DFT results

[r2SCAN meta-GGA] SrBeF4 [P21/c]: ΔE_f = -3.9 eV atom⁻¹
[r2SCAN, averaged at 300 K] La2MnPtO6 [#148]: ⟨m_h*⟩ = 3.10 m₀
[DFT (PBEsol)] YB2C [#51]: thermal pressure coefficient at 300 K (PBEsol) = 3.39 MPa/K
[HSE06 hybrid DFT] Hg3Ta2O2F8 [C2/m]: calculated E_g = 3.0 eV